We ran GGA-PBEsol on Ca2LaRuO6 (R-3) (remark: not the ground state) and found that its lowest optical phonon at the zone centre (negative if imaginary) is 129.1 cm⁻¹.

When hexagonal AlCu (P6_3/mmc) (lattice parameters set to SnCu values) is calculated with MACE-MPA-0 (machine-learned potential), the lowest optical phonon at the zone centre (negative if imaginary) is 54.77 cm⁻¹.

We ran GGA-PBEsol on Ag2CuSn (P3m1) and found that its lowest optical phonon at the zone centre (negative if imaginary) is 49.55 cm⁻¹.

When orthorhombic TiMo2ReS8 (Imm2) is calculated with GFN1-xTB (tight binding) (remark: doubtful: it relaxed to a cell whose proportions differ from the given one's by over 8%), the lowest optical phonon at the zone centre (negative if imaginary) is 17.30 cm⁻¹.

When CdZnS2 (P3m1) is calculated with Stillinger-Weber (force field), the lowest optical phonon at the zone centre (negative if imaginary) is 98.34 cm⁻¹.

We ran rev-vdW-DF2 on a two-dimensional crystal of PtSSe (biaxially strained in plane by +0.8%) and found that its lowest optical phonon at the zone centre (negative if imaginary) is 201.6 cm⁻¹.

We ran MACE-MPA-0 (machine-learned potential) on trigonal ordered Si1.5Ge0.5C (P3m1) and found that its lowest optical phonon at the zone centre (negative if imaginary) is 41.44 cm⁻¹.

When Ga3As2Sb (Imm2) is calculated with revPBE+D3(BJ), the lowest optical phonon at the zone centre (negative if imaginary) is 56.97 cm⁻¹.

We ran PET-OMAD-S (machine-learned potential) on CaF2 (Fm-3m) and found that its lowest optical phonon at the zone centre (negative if imaginary) is 250.1 cm⁻¹.

We ran r²SCAN on trigonal ordered Cd0.125Zn0.875S (P3m1) ([0001]–[1-100] shear strain: +3.6%) and found that its lowest optical phonon at the zone centre (negative if imaginary) is 28.61 cm⁻¹, its mean electronic relative permittivity is 5.463 and its long-wavelength refractive index (mean over directions) is 2.337.

When Al3AsSb2 (Imm2) is calculated with LDA, the lowest optical phonon at the zone centre (negative if imaginary) is 63.47 cm⁻¹.

When trigonal GaAlNP (P3m1) (P = 3 GPa) is calculated with GGA-PBEsol, the lowest optical phonon at the zone centre (negative if imaginary) is 62.34 cm⁻¹.

We ran r²SCAN on trigonal ordered Cd0.5Zn0.5Se (P3m1) (P = 6 GPa) and found that its lowest optical phonon at the zone centre (negative if imaginary) is 29.89 cm⁻¹.

When rhombohedral ordered Ge1.5Si1.5N4 (R-3m) is calculated with PET-MAD-S 1.6 (machine-learned potential), the lowest optical phonon at the zone centre (negative if imaginary) is 159.6 cm⁻¹.

We ran r²SCAN on In2ClI (P4/mmm) and found that its lowest optical phonon at the zone centre (negative if imaginary) is -71.61 cm⁻¹.

When a two-dimensional crystal of hafnium dioxide (biaxially strained in plane by +1.2%) is calculated with GGA-PBE, the lowest optical phonon at the zone centre (negative if imaginary) is 249.9 cm⁻¹.